Y5AgAlBi (space group Fmmm, No. 69) | r2SCAN meta-GGA | density 5.92 g/cm³ | energy above competing phases 14 meV/atom | cohesive energy 4.17 eV/atom | states at Fermi level 0.73 per eV per atom
La2LuGa4AlO12 (space group Ibca, No. 73) | HSE06 hybrid DFT | calculated least direct gap 5.13 eV | calculated band gap with spin-orbit coupling 5.12 eV
Al12O17 (space group P63/mmc, No. 194) | r2SCAN meta-GGA | formation energy -3.10 eV per atom
Cd2TeS (space group R3m, No. 160), v_Cd (q = 0) defect | r²SCAN+rVV10 | change of the net moment by a vacancy 0.00 μB